Calculated properties

When the F–Mo complex (F_i–Mo_In) in c-In2O3 (charge +1, spin 1/2, on the In site with 6 O at a mean 2.19 Å, about C1 symmetry, nucleus: In with 6 O at 2.17 to 2.31 Å, 3.75 Å from the atom with the most spin) is calculated with r2SCAN on HSE06 geometries (remark: the isotropic part lacks core polarization), the isotropic ¹¹⁵In hyperfine coupling a is 79.0 MHz and the axial ¹¹⁵In hyperfine coupling b (A∥ = a + 2b) is 3.20 MHz.